When a substitutional chlorine impurity (Cl_O) in an amorphous oxide of In and Zn in the atomic ratio 2:1 (O site, d(O–In) = 2.13, 2.17, 2.18, 2.24 Å in the pristine structure) is calculated with HSE06 (relaxed in HSE06) (remark: a learned potential made the glass; not checked against measurements; one site in one model; the glass itself moved as HSE06 relaxed it), the energy change on filling the oxygen vacancy from ½Cl2 (charge +2 before and +1 after, Fermi level at the conduction band edge, negative if favourable) is -0.35 eV.
We ran rev-vdW-DF2 on the band of the Zr-O stretch of O bonded to Hf and Zr (mixed with the skeletal bend at Hf bonded to five O; skeletal bend at Zr bonded to three Cl and two O; one mode per cell) at the reacting site after the step Hf-O-H* + ZrCl4 → Hf-O-ZrCl3* + HCl (earlier: HfCl4 binds at O-H and loses Cl as HCl, then H2O replaces the grafted group's Cl with OH, releasing HCl (three times)) on OH-terminated α-cristobalite SiO2(101) with 4.9 single Si-OH groups per nm² (slab model with a cell area of 1.6 nm²) (remark: the product may have lower forms) and found that its average length of the bonds undergoing the stretching vibration is 1.957 angstrom.
When a single interstitial La atom in a-SiBCN:H with 8% H (q = +1 e, averaged over the simulation cells) is calculated with r2SCAN meta-GGA (remark: the glass is a bond-switching model), the Bader charge on the lanthanum (La) atom at the migration transition state is 2.11 e, the M_tot at the migration TS is 0 μB, the distance from La to its nearest atom at the transition state of migration is 2.32 angstrom and the transition-state strain energy of the glass matrix for migration is 4.30 eV.
When the reaction Al(C2H5)(hfac)* → Al(C2H5)* + hfac* on Al-terminated θ-CuAl2(001) (hfac: hexafluoroacetylacetonate) is calculated with optB88-vdW//rev-vdW-DF2 (remark: the same calculation in rev-vdW-DF2 missed its lab check; no saddle was found on the path), the forward barrier on the proposed reaction coordinate, measured from the adsorbed reactant is 1.25 eV.
When the reaction OH* + AcOH → OAc* + H2O (AcOH = acetic acid) on amorphous HfO2 film surface with an areal OH density of 6.7/nm² (10 Pa gas pressure, 1.19 nm² cell) is calculated with transition-state theory on HSE06-D3(BJ)//r²SCAN+rVV10 (remark: r2SCAN+rVV10 missed its lab check on sticking probabilities; one patch of a glass that a learned potential made; with estimated vibrations), the Arrhenius activation energy of the surface reaction starting from the adsorbed state at 250 °C is 0.21 eV, the log k (base 10, k in s⁻¹) for the surface reaction from the adsorbed state at 250 °C is 11.1, the log10 k_r (reverse reaction, k_r in s⁻¹) at 250 °C is 12.9 and the log10 of the reaction probability per impingement at T = 250 °C is 0.0.
We ran DLPNO-CCSD(T)/CBS//B3LYP-D4 plus ωB97M-V/SMD solvation on the aqueous oxidation of the Si-H bond of SiHF2-H by HO2⁻ (3 further explicit waters, etchant at 1 mol/L, multistep oxidation) (remark: this method missed its lab check; no saddle was found, so a constrained structure stands in for it) and found that its free energy of TS1 (Si–O formation with H transfer) relative to the isolated reactants at 25 °C is 20.8 kJ mol⁻¹.
When the aqueous conversion of [Ba(C2H4NO2)(H2O)8]⁺ (distorted tricapped trigonal prismatic, singlet, ligand bound by 1 carboxyl O) to [Ba(C2H4NO2)(H2O)9]⁺ (bicapped square antiprismatic, singlet, ligand bound by 1 carboxyl O) (balanced by liquid water; ligand, in any protonation state: glycinate) is calculated with r²SCAN-D4/SMD//B3LYP-D4 with no outer waters (remark: not checked against measurements), the standard Gibbs free energy change at 25 °C is 26.7 kJ mol⁻¹.
We ran optB86b-vdW on r²SCAN geometries on vacancy-mediated migration of lithium in NiSi in Pnma (substitutional on the Si site, paired with a Si vacancy, b < a < c setting, chemical potentials limited by the elemental phases or spontaneous vacancy formation, competing compounds neglected) (remark: the same calculation in r2SCAN missed its lab check; diffusion in real samples may be far faster) and found that its Q with thermal equilibrium vacancies (Ni-rich limit) is 2.02 eV and its Q with thermal equilibrium vacancies (Si-rich limit) is 3.00 eV.
We ran r²SCAN+rVV10 on rev-vdW-DF2 geometries on an ordered monolayer of the thiol C6H6S (R-SH → RS* + ½ H2, R = phenyl) on bare Ag(111) surface (4.63 × 10¹⁴ molecules/cm², 2 per cell) (remark: not checked against measurements; without the metal adatoms that real thiolates bind) and found that its grafting energy per molecule from the vapour onto the ungrafted surface (favourable when negative) is -1.18 eV.
When a Ga atom (bonded to 4 O; 3.39 Å from the defect) at an O vacancy (charge +2; the missing O was bonded to 1 In, 1 Ga and 1 Zn; nearest metals Zn at 2.3 Å, Ga at 2.7 Å, In at 3.0 Å, In at 3.1 Å and Ga at 3.4 Å) in amorphous In-Ga-Zn oxide (In:Ga:Zn = 2:1:2) is calculated with r2SCAN meta-GGA (remark: not checked against measurements; a learned potential made the glass; without the cell's charged background, about 0.2 eV higher per unit of positive charge; with the core hole its sign may differ), the initial-state gallium 1s core-electron binding energy minus its mean value in the film without defects is 0.42 eV and the initial-state Ga 1s core-level binding energy shift relative to the same atom in the defect-free structure is 0.05 eV.
When the gas-phase dissociative electron attachment e⁻ + InMe3(NHMe2) → InMe2(NHMe2) + CH3⁻ is calculated with ωB97M-V//ωB97X-D3(BJ) (remark: not checked against measurements), the thermodynamic energy threshold E_thr at 0 K is 2.83 eV.
We ran rev-vdW-DF2 on osmium atom replacing tungsten in a free-standing 2H-WSe2 monolayer (remark: such values missed their lab check) and found that its (2+/+) charge transition level above the VBM is -0.23 eV, its (2+/+) charge transition level below the CBM is 1.83 eV, its position of the +2/+1 defect transition level relative to E_vac is -5.55 eV, its (+/0) charge transition level above the VBM is 0.46 eV, its (+/0) charge transition level below the CBM is 1.14 eV and its position of the +1/0 defect transition level relative to E_vac is -4.85 eV.
We ran r²SCAN+rVV10 on one H2O molecule in non-crystalline SiOCN with 11 atom % H (represented by Si40O40N18C10H14) (in the ring of 7 Si, 2 N and 5 O forming one cell's limiting constriction, whose centre lies 1.33 Å from the nearest atom of the undistorted network, shortest contact 1.40 Å for H···O) (remark: not checked against measurements; the glass is a bond-switching model; for the intact gas, which may also react with the glass) and found that its E_TS − E_gas for permeation (TS: highest point of the easiest path through the glass, gas: free-gas reference state) is 0.62 eV, its diffusion barrier (highest point on the lowest-barrier path through the glass, relative to the lowest-energy site) is 1.26 eV and its zero-point contribution to the permeation barrier is 0.14 eV.
We ran RPBE//r²SCAN+rVV10 on the reaction Y* + HfCl4(g) → [1 Hf in Y's place, with 1 Cl adsorbed]* + YCl3(g) at a top Y atom (originally bonded to 5 O) on clean bixbyite Y2O3(111) (in-plane supercell area: 1.94 nm2) (remark: not checked against measurements) and found that its conversion reaction energy is -1.60 eV.
We ran HSE06 hybrid DFT on gallium-site silver in wurtzite GaN in P6_3mc (total magnetic moment 2 μB for q = 0 and 1 μB for q = -1) (remark: such energies were too low in their lab check) and found that its vertical transition energy for radiative electron capture, initial charge state 0 is 1.57 eV, its vertical photoionisation energy for electron release from charge state -1 is 2.38 eV, its vertical transition energy for radiative hole capture, initial charge state -1 is 0.84 eV and its vertical hole photoionization energy of the defect in charge state 0 is 1.64 eV.
We ran PBEsol on r²SCAN geometries on Cu on Al's site at the antiphase boundary on (112) in NiAl in Pm-3m (with a shift of 1/2[11-1]) (remark: not checked against measurements) and found that its E_seg at the site nearest the fault plane, negative for binding is -0.397 eV.
When a single N-for-O substitution in an amorphous oxide with cation composition In:Ga:Zn = 2:1:1 (O site, d(O–In) = 2.10, 2.17, 2.19, 2.38 Å in the pristine structure) is calculated with r2SCAN meta-GGA (remark: a learned potential made the glass; not checked against measurements, and a related check on crystals missed; a single hole may be bound too weakly; one site in one model), the (0/-) charge transition level below the CBM is 0.79 eV and the (0/-) charge transition level above the VBM is 0.60 eV.
When Al-doped polar orthorhombic Hf0.5Zr0.5O2 (Pca2₁) with Al on 6.25% of cation sites and charge-compensating vacancies on 1.56% of O sites (ε_biax = -1%, (001) film, one Hf15Zr15Al2O63 SQS, monodomain, axes: 1 long, 3 along P (P = 0 in fluorite)) is calculated with r²SCAN+rVV10 (remark: not checked against measurements), the piezoelectric tensor element e33 is -1.15 C m⁻², the piezoelectric tensor element e31 is -1.43 C m⁻², the piezoelectric tensor element e32 is -1.60 C m⁻², the piezoelectric tensor element e15 is -0.25 C m⁻² and the piezoelectric tensor element e24 is 0.92 C m⁻².
When an In atom (bonded to 5 O and 1 H; to 6 O without the defect; 2.07 Å from the defect) at an O vacancy holding one H (charge -1; as H on metal; the missing O was bonded to 3 In and 1 Zn; nearest metals Zn at 1.6 Å, In at 2.1 Å, In at 2.2 Å, In at 3.6 Å and In at 3.7 Å) in a-InGaZnO (In:Ga:Zn = 4:1:1) is calculated with r2SCAN meta-GGA (remark: not checked against measurements; a learned potential made the glass; it may ionize in a larger cell; metals trap two of the electrons, and in HSE06 such forms are almost never as stable as charge +1; includes a lasting rearrangement of the glass; without the cell's charged background, about 0.2 eV higher per unit of positive charge; with the core hole its sign may differ), the initial-state indium 1s core-electron binding energy minus its mean value in the film without defects is -0.35 eV and the initial-state In 1s core-level binding energy shift relative to the same atom in the defect-free structure is 0.45 eV.
We ran HSE06 on r²SCAN geometries on a Zn atom (bonded to 4 O; to 5 O without the defect; 2.41 Å from the defect) at an O vacancy holding one H (charge +1; as H on metal; the missing O was bonded to 1 In, 1 Ga and 2 Zn; nearest metals Zn at 1.9 Å, Ga at 1.9 Å, In at 2.2 Å, Zn at 2.4 Å and In at 3.4 Å) in amorphous In-Ga-Zn oxide (In:Ga:Zn = 1:1:2) (remark: such values missed their lab check; a learned potential made the glass) and found that its nuclear quadrupole coupling constant C_Q of ⁶⁷Zn is 31.4 MHz.
When a single W adatom on one layer of pseudomorphic Mo on Ru(0001) is calculated with transition-state theory on r²SCAN+rVV10 (remark: not checked against measurements; the added element's arrangement is assumed), the Γ_hop per path in the easiest direction at 25 °C is 3.3e+07 s⁻¹, the Γ_hop per path in the easiest direction at 100 °C is 3.1e+08 s⁻¹, the Γ_hop per path in the easiest direction at 250 °C is 3.9e+09 s⁻¹ and the Γ_hop per path in the easiest direction at 400 °C is 1.6e+10 s⁻¹.
We ran DFT (PBEsol) on Ti2ZrO in Cmmm (structure optimized with r2SCAN, axes chosen so that b > a > c) and found that its a-axis ρ₀λ figure of merit in the constant-mean-free-path approximation is 11.7 ×10⁻¹⁶ Ω m², its product of bulk resistivity and electron mean free path for current along b, with constant mean free path is 12.5 ×10⁻¹⁶ Ω m², its resistivity–mean free path product for transport along c, constant-λ approximation is 19.4 ×10⁻¹⁶ Ω m² and its ratio λ/⟨σ⟩ of mean free path to direction-averaged conductivity (constant λ) is 13.8 ×10⁻¹⁶ Ω m².
When a single Cu adatom on W(110) with Zr in a quarter of its top layer is calculated with RPBE (remark: the same calculation in r2SCAN+rVV10 missed its lab check on metal adatoms; the added element's arrangement is assumed), the atomic adsorption energy with respect to the isolated atom (negative means binding) is -3.179 eV.
When a ruthenium interstitial in GaSb-I (chemical potentials referenced to the elemental phases) is calculated with rev-vdW-DF2 with HSE06 band edges (remark: an unsure finite-size correction; a lower state may be missing; the guest may have taken a host atom's site; not checked against measurements), the defect formation energy at mid-gap is 2.48 eV and the preferred defect charge q with the electron chemical potential at mid-gap is 1 e.